r²SCAN run on wurtzite GaN containing 25 at.% neodymium relative to total cations, cell and ions relaxed to zero stress, single Ga36Nd12N48 SQS cell (remark: not checked against measurements) finished: electromechanical coupling factor kt² = 3.4 %
r²SCAN+rVV10 run on wurtzite Al0.83Sc0.17N containing 8.33 at.% lutetium relative to total cations, cell and ions relaxed to zero stress, single Al36Sc8Lu4N48 SQS cell (remark: this method missed its lab check) finished: electromechanical coupling factor kt² = 15.3 %
r²SCAN+rVV10 run on wurtzite Al0.67Sc0.33N with La on 4.17% of the cation sites, stress-free, one quasi-random Al30Sc16La2N48 cell (remark: this method missed its lab check) finished: electromechanical coupling factor kt² = 18.9 %
r²SCAN run on wurtzite Al0.75Sc0.25N with zirconium substituted on 6.25% of cation sites and a compensating cation-vacancy concentration of 2.08% of cation sites, (0001) film, equibiaxial strain -2%, one SQS realization, cell contents Al32Sc12Zr3N48 (remark: the same calculation in r2SCAN+rVV10 missed its lab check) finished: electromechanical coupling factor kt² = 13.2 %